Calculated properties

r²SCAN predicts that the Ge-N pair (Ge_{Al}–N_{i}) in aluminum nitride (in its lowest form at each charge) (remark: not checked against measurements) has a lowest diagonal component of the elastic dipole tensor in its principal axes, for charge state +1 and a Fermi level at the valence band edge (positive if it swells the crystal) of 10.5 eV, a P2 (principal elastic dipole components ordered P1 ≤ P2 ≤ P3, positive = expansive), q = +1, EF = E_VBM of 13.2 eV and a largest principal value of the elastic dipole tensor in charge state +1 with the Fermi level at the VBM (positive for lattice expansion) of 23.5 eV.
DD-r2SCAN gives the Li-Li pair (Li_{Ga}–Li_{i}) in beta-gallium oxide [C2/m, No. 12] (in its lowest form at each charge) (remark: not checked against measurements) a lowest diagonal component of the elastic dipole tensor in its principal axes, for charge state -1 and a Fermi level at the valence band edge (positive if it swells the crystal) of 1.5 eV, a P2 (principal elastic dipole components ordered P1 ≤ P2 ≤ P3, positive = expansive), q = -1, EF = E_VBM of 7.6 eV and a largest principal value of the elastic dipole tensor in charge state -1 with the Fermi level at the VBM (positive for lattice expansion) of 13.3 eV.
GGA-PBEsol gives an In interstitial (In_{i}) in sinoite (disilicon dinitride oxide) (in the lowest form on its migration path) (remark: not checked against measurements) a lowest diagonal component of the elastic dipole tensor in its principal axes, for charge state +1 and a Fermi level at the valence band edge (positive if it swells the crystal) of 6.5 eV, a P2 (principal elastic dipole components ordered P1 ≤ P2 ≤ P3, positive = expansive), q = +1, EF = E_VBM of 7.6 eV and a largest principal value of the elastic dipole tensor in charge state +1 with the Fermi level at the VBM (positive for lattice expansion) of 12.4 eV.
GGA-PBEsol gives the S-vacancy pair (S_{N}–V_{N}) in titanium nitride (in the lowest form on its migration path) (remark: a rival form or path lies close; not checked against measurements) a lowest principal value of the force dipole tensor (positive when it dilates the crystal) of 17.5 eV, a median of the three elastic dipole tensor eigenvalues (positive when the crystal tends to expand) of 19.4 eV and an elastic dipole tensor, max. principal value (> 0 for expansion) of 21.1 eV.
DD-r2SCAN gives a substitutional Ir impurity at the Hf site (Ir_{Hf}) in monoclinic hafnium oxide (in its lowest form at each charge) (remark: the spin is unsure; not checked against measurements) a lowest diagonal component of the elastic dipole tensor in its principal axes, for charge state +1 and a Fermi level at the valence band edge (positive if it swells the crystal) of -9.8 eV, a P2 (principal elastic dipole components ordered P1 ≤ P2 ≤ P3, positive = expansive), q = +1, EF = E_VBM of -8.9 eV and a largest principal value of the elastic dipole tensor in charge state +1 with the Fermi level at the VBM (positive for lattice expansion) of -4.7 eV.
r²SCAN predicts that the C-O pair (C_{N}–O_{N}) in c-boron nitride (in its lowest form at each charge) (remark: not checked against measurements) has a minimum principal component of the elastic dipole tensor for q = 0 (positive = expansive) of 4.8 eV, a second-largest principal component of the elastic dipole tensor for charge state 0 (positive if the defect expands the lattice) of 5.0 eV and a largest eigenvalue of the defect force-dipole tensor at charge 0 (positive when the defect expands the lattice) of 6.9 eV.
r²SCAN gives a substitutional Ti impurity at the Ga site (Ti_{Ga}) in IGZO [P2/m, No. 10] (with its cations ordered, in its lowest form at each charge) (remark: not checked against measurements) a lowest diagonal component of the elastic dipole tensor in its principal axes, for charge state +1 and a Fermi level at the valence band edge (positive if it swells the crystal) of 1.2 eV, a P2 (principal elastic dipole components ordered P1 ≤ P2 ≤ P3, positive = expansive), q = +1, EF = E_VBM of 2.0 eV and a largest principal value of the elastic dipole tensor in charge state +1 with the Fermi level at the VBM (positive for lattice expansion) of 8.5 eV.
GGA-PBEsol predicts that the N-vacancy pair (N_{C}–V_{C}) in 4H-silicon carbide (in the lowest form on its migration path) (remark: a rival form or path lies close; not checked against measurements) has a lowest diagonal component of the elastic dipole tensor in its principal axes, for charge state -1 and a Fermi level at the valence band edge (positive if it swells the crystal) of -25.3 eV, a P2 (principal elastic dipole components ordered P1 ≤ P2 ≤ P3, positive = expansive), q = -1, EF = E_VBM of 0.5 eV and a largest principal value of the elastic dipole tensor in charge state -1 with the Fermi level at the VBM (positive for lattice expansion) of 14.0 eV.
DD-r2SCAN gives an Au interstitial (Au_{i}) in gallium nitride (in its lowest form at each charge) (remark: not checked against measurements) a minimum principal component of the elastic dipole tensor for q = 0 (positive = expansive) of 27.5 eV, a second-largest principal component of the elastic dipole tensor for charge state 0 (positive if the defect expands the lattice) of 28.8 eV and a largest eigenvalue of the defect force-dipole tensor at charge 0 (positive when the defect expands the lattice) of 37.1 eV.
DD-r2SCAN gives a Pt interstitial (Pt_{i}) in silicon (in its lowest form at each charge) a lowest diagonal component of the elastic dipole tensor in its principal axes, for charge state +1 and a Fermi level at the valence band edge (positive if it swells the crystal) of 6.3 eV, a P2 (principal elastic dipole components ordered P1 ≤ P2 ≤ P3, positive = expansive), q = +1, EF = E_VBM of 9.3 eV and a largest principal value of the elastic dipole tensor in charge state +1 with the Fermi level at the VBM (positive for lattice expansion) of 11.8 eV.
DD-r2SCAN gives the F-F pair (F_{O}–F_{O}) in alpha-alumina [R-3c, No. 167] (in its lowest form at each charge) (remark: not checked against measurements) a lowest diagonal component of the elastic dipole tensor in its principal axes, for charge state -2 and a Fermi level at the valence band edge (positive if it swells the crystal) of 6.9 eV, a P2 (principal elastic dipole components ordered P1 ≤ P2 ≤ P3, positive = expansive), q = -2, EF = E_VBM of 26.1 eV and a largest principal value of the elastic dipole tensor in charge state -2 with the Fermi level at the VBM (positive for lattice expansion) of 43.0 eV.
r²SCAN gives a C interstitial (C_{i}) in monoclinic zirconia [P2_1/c, No. 14] (in the lowest form on its migration path) (remark: not checked against measurements) a lowest diagonal component of the elastic dipole tensor in its principal axes, for charge state -2 and a Fermi level at the valence band edge (positive if it swells the crystal) of 7.3 eV, a P2 (principal elastic dipole components ordered P1 ≤ P2 ≤ P3, positive = expansive), q = -2, EF = E_VBM of 11.8 eV and a largest principal value of the elastic dipole tensor in charge state -2 with the Fermi level at the VBM (positive for lattice expansion) of 20.1 eV.
HSE06 gives the vacancy-vacancy pair (V_{N}–V_{Si}) in β-silicon nitride (in its lowest form at each charge) (remark: not checked against measurements) a lowest diagonal component of the elastic dipole tensor in its principal axes, for charge state -3 and a Fermi level at the valence band edge (positive if it swells the crystal) of -12.2 eV, a P2 (principal elastic dipole components ordered P1 ≤ P2 ≤ P3, positive = expansive), q = -3, EF = E_VBM of 0.3 eV and a largest principal value of the elastic dipole tensor in charge state -3 with the Fermi level at the VBM (positive for lattice expansion) of 6.7 eV.
HSEsol predicts that a vacancy of In in CuAu-I ordered InGaAs2 [P-4m2] (an ordered alloy, in its lowest form at each charge) (remark: not checked against measurements) has a lowest diagonal component of the elastic dipole tensor in its principal axes, for charge state -2 and a Fermi level at the valence band edge (positive if it swells the crystal) of -19.9 eV, a P2 (principal elastic dipole components ordered P1 ≤ P2 ≤ P3, positive = expansive), q = -2, EF = E_VBM of -11.3 eV and a largest principal value of the elastic dipole tensor in charge state -2 with the Fermi level at the VBM (positive for lattice expansion) of -4.8 eV.
DD-r2SCAN gives the N-P pair (N_{O}–P_{Si}) in low quartz (silica) (in its lowest form at each charge) (remark: the supercell may bias an open shell's anisotropy; not checked against measurements) a lowest diagonal component of the elastic dipole tensor in its principal axes, for charge state +1 and a Fermi level at the valence band edge (positive if it swells the crystal) of -3.7 eV, a P2 (principal elastic dipole components ordered P1 ≤ P2 ≤ P3, positive = expansive), q = +1, EF = E_VBM of -1.7 eV and a largest principal value of the elastic dipole tensor in charge state +1 with the Fermi level at the VBM (positive for lattice expansion) of -0.5 eV.
r²SCAN gives the vacancy-H pair (V_{Sc}–H_{i}) in C-type scandium oxide (in its lowest form at each charge) (remark: not checked against measurements) a lowest diagonal component of the elastic dipole tensor in its principal axes, for charge state -2 and a Fermi level at the valence band edge (positive if it swells the crystal) of 1.9 eV, a P2 (principal elastic dipole components ordered P1 ≤ P2 ≤ P3, positive = expansive), q = -2, EF = E_VBM of 7.2 eV and a largest principal value of the elastic dipole tensor in charge state -2 with the Fermi level at the VBM (positive for lattice expansion) of 7.4 eV.
r²SCAN gives the Cl-vacancy pair (Cl_{O}–V_{O}) in c-indium oxide (in the lowest form on its migration path) (remark: a rival form or path lies close; not checked against measurements) a lowest diagonal component of the elastic dipole tensor in its principal axes, for charge state +3 and a Fermi level at the valence band edge (positive if it swells the crystal) of 11.0 eV, a P2 (principal elastic dipole components ordered P1 ≤ P2 ≤ P3, positive = expansive), q = +3, EF = E_VBM of 17.7 eV and a largest principal value of the elastic dipole tensor in charge state +3 with the Fermi level at the VBM (positive for lattice expansion) of 21.7 eV.
r²SCAN gives the F-H pair (F_{O}–H_{i}) in wurtzite beryllium oxide [P6_3mc, No. 186] (in its lowest form at each charge) (remark: the pair may not be bound; not checked against measurements) a lowest diagonal component of the elastic dipole tensor in its principal axes, for charge state +2 and a Fermi level at the valence band edge (positive if it swells the crystal) of 4.5 eV, a P2 (principal elastic dipole components ordered P1 ≤ P2 ≤ P3, positive = expansive), q = +2, EF = E_VBM of 6.6 eV and a largest principal value of the elastic dipole tensor in charge state +2 with the Fermi level at the VBM (positive for lattice expansion) of 20.9 eV.
r²SCAN gives the F-vacancy pair (F_{O}–V_{Zr}) in HZO [Pc, No. 7] (an ordered alloy, in its lowest form at each charge) (remark: not checked against measurements) a lowest diagonal component of the elastic dipole tensor in its principal axes, for charge state -1 and a Fermi level at the valence band edge (positive if it swells the crystal) of -3.3 eV, a P2 (principal elastic dipole components ordered P1 ≤ P2 ≤ P3, positive = expansive), q = -1, EF = E_VBM of 6.8 eV and a largest principal value of the elastic dipole tensor in charge state -1 with the Fermi level at the VBM (positive for lattice expansion) of 14.8 eV.
DD-r2SCAN predicts that Mn on Ge's site in diamond-cubic Ge [Fd-3m] (in its lowest form at each charge) has a lowest diagonal component of the elastic dipole tensor in its principal axes, for charge state -1 and a Fermi level at the valence band edge (positive if it swells the crystal) of -2.0 eV, a P2 (principal elastic dipole components ordered P1 ≤ P2 ≤ P3, positive = expansive), q = -1, EF = E_VBM of 4.2 eV and a largest principal value of the elastic dipole tensor in charge state -1 with the Fermi level at the VBM (positive for lattice expansion) of 4.2 eV.
DD-r2SCAN predicts that the vacancy-vacancy pair (V_{As}–V_{Ga}) in gallium arsenide (in its lowest form at each charge) has a lowest diagonal component of the elastic dipole tensor in its principal axes, for charge state -2 and a Fermi level at the valence band edge (positive if it swells the crystal) of -18.2 eV, a P2 (principal elastic dipole components ordered P1 ≤ P2 ≤ P3, positive = expansive), q = -2, EF = E_VBM of -8.7 eV and a largest principal value of the elastic dipole tensor in charge state -2 with the Fermi level at the VBM (positive for lattice expansion) of -6.9 eV.